First-principles data

[PBEsol] La2TlO4F in C2/m: average volume per atom = 14.5 Å³ per atom